First-principles data

At the vdW-DF-C09 level, In₂PbI₆ [R3] (remark: without LO-TO splitting) shows a highest zone-center phonon of 150 cm⁻¹.
According to r²SCAN, LaBiAl₂O₆ [Imm2] (-3% uniaxial strain along [100]) (remark: without LO-TO splitting) has a highest zone-center phonon of 784 cm⁻¹.
According to GGA-PBEsol, CdHgS2 [P-4m2] (at 2 GPa) (remark: without LO-TO splitting) has a highest zone-center phonon of 292 cm⁻¹.
At the vdW-DF-C09 level, Sc₄Al₃GaO₁₂ [P1̄] shows a calculated band gap of 4.69 eV.